First-principles data

ωB97M-V with measured sublimation enthalpies run on reaction CoCp2(g) + 10 HCOOH(g) → Co(s) + 20 CO(g) + 15 H2(g) (remark: this method missed its lab check) finished: 298 K reaction enthalpy = 13.78 eV
ωB97M-V with measured sublimation enthalpies run on reaction Ir(CH2CHCH2)(CO)3(g) + 1/4 N2H4(g) → Ir(s) + 3/2 C2H2(g) + 3 CO(g) + 3/2 H2(g) + 1/4 N2(g) (remark: this method missed its lab check) finished: 298 K reaction enthalpy = 3.84 eV
ωB97M-V with measured sublimation enthalpies run on the reaction Cu(hfac)(cod)(g) + 5/2 H2(g) + 4 O2(g) → Cu(s) + cod(g) + 5 CO2(g) + 6 HF(g), cod: 1,5-cyclooctadiene, hfac: hexafluoroacetylacetonate (remark: this method missed its lab check) finished: 298 K reaction enthalpy = -19.89 eV
ωB97M-V with measured sublimation enthalpies and rev-vdW-DF2's formation energy of the solid run on heterogeneous reaction MoO₂Cl₂(gas) + 5 Si₂Cl₆(gas) + 2 H₂(gas) → MoSi₂(solid) + 8 SiCl₄(gas) + 2 H₂O(gas) (remark: this method missed its lab check) finished: 298 K reaction enthalpy = -5.18 eV
ωB97M-V with measured sublimation enthalpies and rev-vdW-DF2's formation energy of the solid run on the reaction TiCpCl3(g) + 7/2 SiH3N(CH3)2(g) → TiSi2(s) + 7/2 CH3NCH2(g) + 3/2 SiCl2(g) + 5/2 C2H2(g) + 7 H2(g) (remark: this method missed its lab check) finished: 298 K reaction enthalpy = 11.47 eV
ωB97M(2) with measured sublimation enthalpies and rev-vdW-DF2's formation energy of the solid run on net reaction CoH(PF₃)₄ (gas) + 2 SiH₃N(CH₃)₂ (gas) ⟶ CoSi₂ (solid) + 2 HN(CH₃)₂ (gas) + 4 PF₃ (gas) + 5/2 H₂ (gas) (remark: the same calculation in ωB97M-V missed its lab check) finished: 298 K reaction enthalpy = 2.97 eV
ωB97M-V with measured sublimation enthalpies and rev-vdW-DF2's formation energy of the solid run on reaction 5 Al(CH3CH(CH2)CH3)3(g) + Ni(Me-amd)2(g) → NiAl3(s) + 2 Al(CH3CH(CH2)CH3)2(Me-amd)(g) + 11 CH3C(CH2)CH3(g) + 11/2 H2(g), Me-amd: N,N'-dimethylacetamidinate (remark: this method missed its lab check) finished: 298 K reaction enthalpy = 1.61 eV
ωB97M(2) with measured sublimation enthalpies and rev-vdW-DF2's formation energy of the solid run on reaction Ni(acac)2(g) + SiCl4(g) + 5 H2(g) → NiSi(s) + 2 CH2CHCHCCH2(g) + 4 HCl(g) + 4 H2O(g), acac: acetylacetonate (remark: the same calculation in ωB97M-V missed its lab check) finished: 298 K reaction enthalpy = 5.51 eV
ωB97M-V with measured sublimation enthalpies run on the reaction NiCp(NO)(g) + 5/2 H2(g) → Ni(s) + 5/2 C2H4(g) + NO(g) (remark: this method missed its lab check) finished: 298 K reaction enthalpy = -0.64 eV
ωB97M-V with measured sublimation enthalpies run on reaction Rh(C2H4)2(acac)(g) + 47/4 O2(g) → Rh(s) + 9 CO2(g) + 15/2 H2O(g), acac: acetylacetonate (remark: this method missed its lab check) finished: 298 K reaction enthalpy = -51.95 eV
CCSD(T) with measured sublimation enthalpies and rev-vdW-DF2's formation energy of the solid run on reaction Ti(N(CH3)2)3Cp(g) + 2 SiHCl3(g) → TiSi(s) + SiCl4(g) + 4 C2H4(g) + 3 HCN(g) + 2 H2(g) + 2 HCl(g) finished: 298 K reaction enthalpy = 7.71 eV
ωB97M(2) with measured sublimation enthalpies run on reaction Ru(cymene)(chd)(g) + O2(g) → Ru(s) + cyclo[C(C(CH2)(CH3))CHCHC(CH3)CHCH](g) + C6H6(g) + 2 H2O(g), chd: 1,3-cyclohexadiene, cymene: p-cymene (remark: the same calculation in ωB97M-V missed its lab check) finished: 298 K reaction enthalpy = -3.96 eV